vdW-DF3-opt1 gives Mo5W2 (101) (I4/mmm) (film 9.3 angstroms in thickness) a computed Eg of 0.0 eV.
PET-OMat-S (machine-learned potential) predicts that Mg4HfZr3Rh4Ga4 (P-43m) has a transverse wave speed cT in a polycrystalline solid of 2.377 km/s and a θD from the mean sound velocity of 307.4 K.